Computed values

At the DFT (PBEsol) level, tetragonal RbNaMg2As2 in P4mm, no. 99 (remark: without LO-TO splitting) shows a highest Γ-point phonon frequency of 299 cm⁻¹.
According to SCAN+rVV10, trigonal LuNi2P2 in P-3m1, no. 164 has a cell volume per atom of 15 Å³ per atom.
At the B1WC level, orthorhombic BeCd2Te3 in Cmc2_1, no. 36 (in the BeHg2Te3 lattice) shows a calculated smallest valence-to-conduction band gap at the same k-point of 2.231 eV.
According to hybrid DFT (HSE06), monoclinic CrWCu8 in P2/m, no. 10 (remark: doubtful: the cell and its end members may not have kept one structure) has an energy relative to the composition-weighted average of WCu4 and CrCu4 in their R-3m forms of -21.75 meV/atom.
According to MS2, Mg4Te3S in P-43m (remark: doubtful: it includes the strain energy of another functional's geometry) has a ΔH_f of -1.1 eV/atom.
At the hybrid DFT (HSE06) level, trigonal ZrMoCN in P31m, no. 157 (remark: doubtful: it includes the strain energy of another functional's geometry) shows a ΔH_f of -0.5 eV/atom.
At the hybrid DFT (HSE06) level, FrCs2I3Br6 in C2/m shows a calculated smallest valence-to-conduction band gap at the same k-point of 2.900 eV.
At the DFT (r2SCAN) level, monoclinic K2SnPbF6 in Pm, no. 6 shows a mean electronic dielectric constant ε_∞ of 2.506 and a mean long-wavelength refractive index of 1.583.
According to DFT (PBEsol), Zn4Se3S in P-43m has a highest zone-center phonon frequency of the computed cell of 286.8 cm⁻¹ and an energy relative to the composition-weighted average of ZnS and ZnSe in their F-43m forms of 7.294 meV/atom.
According to DFT (PBEsol), CaMg2Te3 in Immm has a static k value of 22.
According to DFT-LDA, tetragonal TaVIr6Al4 in I4/mmm, no. 139 has a ΔH_f of -0.9 eV/atom.
According to DFT (PBEsol), MgCu2In2S5 in Cm (+1.5% biaxial strain in the (010) plane) has a cell volume per atom of 21 Å³ per atom.